DFT results

Compound & Symmetry & Theory & Result \\
\hline
AuGeSiP₃ & Cm, No. 8 & r2SCAN & ε′(633 nm) 20; imaginary part of the dielectric function at 633 nm 10 \\
Ta₃Nb₅ & P4/mmm, No. 123 & r2SCAN & imaginary part of the interband dielectric function at 3 eV 20; imaginary part of the interband dielectric function at 5 eV 24 \\